According to revPBE, TiTaSiGe (#8) (+3.6% shear strain between [001] and [010]) has a calculated VBM–CBM gap of 0.00 eV.
As measured, unstrained InGaO3 (β-Ga2O3 type, C2/m) has a band gap of 3.3 eV (approximate). At the PBE0 level, InGaO₃ (#161) (+1.6% biaxial strain in the (0001) plane, other dimensions held) shows a calculated VBM–CBM gap of 3.79 eV.
According to PBE+D3(BJ), BiTaS₂Se₂ (#8) (-3% uniaxial strain along [010]) has a calculated VBM–CBM gap of 0.00 eV.
According to mBJ, ZnCdIn₄Se₈ (#5) (-0.5% uniaxial strain along [001]) has a calculated VBM–CBM gap of 1.96 eV.
At the HSEsol level, CdSnTe₂ (#99) shows a calculated VBM–CBM gap of 0.00 eV.
According to vdW-DF2, Cd2SeTe (R3m) (+3% biaxial strain in the (0001) plane, other dimensions held) has a calculated VBM–CBM gap of 0.00 eV.
According to GGA-PBEsol, Al₄Ga₃Sb₅As₂ (#160) has a calculated VBM–CBM gap of 0.00 eV.
According to HSE06 hybrid DFT, KScZr₂O₆ (#123) has a calculated VBM–CBM gap of 3.02 eV.
When PdSi (B31, Pnma) is measured, the band gap is 0 eV (a metal, no gap). At the r2SCAN meta-GGA level, PdSi (#225) shows a calculated VBM–CBM gap of 0.00 eV.
Experimentally, unstrained CdSnO3 (ilmenite, R-3) has a band gap of 3.07 eV. According to HSE06 hybrid DFT, CdSnO₃ (#148) (on the lattice of CoSnO3) has a calculated VBM–CBM gap of 3.48 eV.
Measurements on unstrained Al0.25Ga0.25In0.5P (alloy, F-43m) find a band gap of 2.25 eV (disordered alloy, at direct-indirect crossover composition). According to vdW-DF2, In₂GaAlP₄ (#160) (-1.2% uniaxial strain along [11-20]) has a calculated VBM–CBM gap of 0.77 eV.
According to r2SCAN meta-GGA, NbTaV2Si4 (Pmmm) has a calculated VBM–CBM gap of 0.00 eV.
At the HSE06@PBE level, GaAlSb2 (Cm) (+3% uniaxial strain along [010]) shows a calculated VBM–CBM gap of 0.87 eV.
According to HSE06@PBE, HfZrO4 (P-4m2) has a calculated VBM–CBM gap of 6.26 eV.
According to DFT-LDA, Pb4S3Se (Cmmm) (+3% biaxial strain in the (001) plane) has a calculated VBM–CBM gap of 0.00 eV.
When ZnO (P63mc) is measured, the band gap is 3.3 eV (adamantine, 300 K). At the GW (G₀W₀@PBE) level, zincite (ZnO) shows a calculated VBM–CBM gap of 2.04 eV.